- xenotime-type lanthanum(III) phosphate: r2SCAN shifted to the HSE06 gap no(589 nm) 1.71, refractive index along the c axis at 589 nm 1.78; vs observed: LaPO4 (monazite, P21/c): refractive index 1.785 (at 589 nm, least principal value)
- Li4SnIrO6 (space group C2): r2SCAN shifted to the HSE06 gap refractive index along the b axis at 589 nm 3.14, index of refraction at 5° to the a-axis for a wavelength of 589 nm 1.52, refractive index at 589 nm for light polarized nearly perpendicular to the ab plane 2.13